Calculated properties

second activated complex formed when an aqueous OH⁻ ion cleaves the silicon–oxygen bond of the SiO2 model compound SiF3-OSi(OH)3, 2 further explicit waters, etchant at 1 mol/L, associative path; at this point: Si-O forms by B3LYP-D4/C-PCM -> interatomic distance r(Si-O) for the bond to the departing group 1.682 Å, imaginary frequency magnitude 44 cm^-1, d(Si–O) of the forming bond 2.420 Å, angle between the forming bond and the leaving-group bond 177 deg
first intermediate in the aqueous cleavage of the Si-O bond of Si(OH)3-OH by HF2⁻, 4 further explicit waters, etchant at 1 mol/L, associative path; at this point: adduct by B3LYP-D4/C-PCM -> interatomic distance r(Si-O) for the bond to the departing group 1.680 Å, new Si–F bond length 1.756 Å, entering group–reaction centre–leaving group bond angle 90 deg
the second intermediate in the aqueous cleavage of the Si-O bond of Si(OH)2F-OSi(OH)3 (a cluster model of SiO2) by HF, 4 further explicit waters, etchant at 1 mol/L, associative path; at this point: adduct by B3LYP-D4/C-PCM -> interatomic distance r(Si-O) for the bond to the departing group 1.875 Å
second intermediate in the aqueous cleavage of the Si-O bond of Si(CH3)(OH)2-OSiH3 (a cluster model of a low-k organosilicate) by HF, 4 further explicit waters, etchant at 1 mol/L, associative path; at this point: adduct by B3LYP-D4/C-PCM -> interatomic distance r(Si-O) for the bond to the departing group 1.985 Å, new Si–F bond length 1.704 Å, entering group–reaction centre–leaving group bond angle 173 deg
the third transition state in the aqueous cleavage of the Si-O bond of Si(CF3)(OH)2-OSiH3 (a cluster model of a low-k film or a silane's monolayer) by HF2⁻, 3 further explicit waters, etchant at 1 mol/L, associative path; at this point: Si-O breaks by B3LYP-D4/C-PCM -> interatomic distance r(Si-O) for the bond to the departing group 2.277 Å, imaginary frequency magnitude 122 cm^-1
transition state 2 in the HF-induced rupture of the Si-O bond in Si(CH3)(OH)2-OSiH3 (cluster representing a low-k organosilicate) in water, 1 further explicit water, etchant at 1 mol/L, associative path; at this point: Si-O breaks and 2 H transfers by B3LYP-D4/C-PCM -> interatomic distance r(Si-O) for the bond to the departing group 1.807 Å, imaginary frequency magnitude 308 cm^-1
first intermediate in the aqueous cleavage of the Si-O bond of SiF3-OTi(OH)3 (a cluster model of a silicate of Ti) by F⁻, 3 further explicit waters, etchant at 1 mol/L, associative path; at this point: adduct by B3LYP-D4/C-PCM -> interatomic distance r(Si-O) for the bond to the departing group 1.637 Å
first intermediate in the aqueous cleavage of the Si-O bond of Si(OSi(OH)3)2(OH)-OSi(OH)3 (a cluster model of SiO2) by H3PO4, 3 further explicit waters, etchant at 1 mol/L, associative path; at this point: adduct by B3LYP-D4/C-PCM -> interatomic distance r(Si-O) for the bond to the departing group 1.664 Å
transition state of the gas-phase reaction Hf(CH3O)(MeCp)2(CH3) + SiH(NH2)3 → HfH(MeCp)2(CH3) + Si(NH2)3(OCH3), singlet path; second reactant: a molecular model of a hydride on nitride; surface modeled: silicon nitride by ωB97X-D3(BJ) -> bond-forming Si···O distance 2.39 Å, Mayer bond index for the forming Si-O bond 0.14
first transition state in the aqueous cleavage of the Si-O bond of SiF3-OTi(OH)3 (a cluster model of a silicate of Ti) by OH⁻, 3 further explicit waters, etchant at 1 mol/L, associative path; at this point: Si-O forms and H transfer by B3LYP-D4/C-PCM -> interatomic distance r(Si-O) for the bond to the departing group 1.625 Å, imaginary frequency magnitude 664 cm^-1, d(Si–O) of the forming bond 1.884 Å, angle between the forming bond and the leaving-group bond 90 deg
third transition state in the aqueous cleavage of the Si-O bond of SiF2-O in the ring SiF2O(SiH2O) (a cluster model of strained SiO2) by H3PO4, 3 further explicit waters, etchant at 1 mol/L, associative path; at this point: Si-O forms and H transfer by B3LYP-D4/C-PCM -> interatomic distance r(Si-O) for the bond to the departing group 1.786 Å, imaginary frequency magnitude 91 cm^-1, d(Si–O) of the forming bond 2.684 Å, angle between the forming bond and the leaving-group bond 83 deg
the second transition state in the aqueous cleavage of the Si-O bond of SiF3-OAl(OH)2(H2O) (a cluster model of a silicate of Al) by OH⁻, 3 further explicit waters, etchant at 1 mol/L, associative path; at this point: 2 H transfers by B3LYP-D4/C-PCM -> interatomic distance r(Si-O) for the bond to the departing group 1.613 Å, imaginary frequency magnitude 645 cm^-1
intermediate 2 for H3O⁺-promoted hydrolysis of the Si–O bond of SiF3–OSiH3, a cluster model of SiO2, in water, 2 further explicit waters, etchant at 1 mol/L, associative path; at this point: adduct by B3LYP-D4/C-PCM -> interatomic distance r(Si-O) for the bond to the departing group 1.886 Å
intermediate IM2 in the attack of H3PO4 on Si(OH)3-OSi(OH)3 (a molecular model of SiO2) leading to Si–O cleavage in water, 1 further explicit water, etchant at 1 mol/L, associative path; at this point: adduct by B3LYP-D4/C-PCM -> interatomic distance r(Si-O) for the bond to the departing group 1.923 Å
third transition state in the aqueous cleavage of the Si-O bond of Si(CF3)(OH)2-OSiH3 (a cluster model of a low-k film or a silane's monolayer) by water (helped by H3PO4), 3 further explicit waters, etchant at 1 mol/L, associative path; at this point: H transfer by B3LYP-D4/C-PCM -> interatomic distance r(Si-O) for the bond to the departing group 1.849 Å, imaginary frequency magnitude 558 cm^-1
Int-1 on the aqueous F⁻ pathway breaking the Si-O bond of the cluster Si(OSiH3)F2-OSiH3 (model of SiO2), 4 further explicit waters, etchant at 1 mol/L, associative path; at this point: adduct by B3LYP-D4/C-PCM -> interatomic distance r(Si-O) for the bond to the departing group 1.668 Å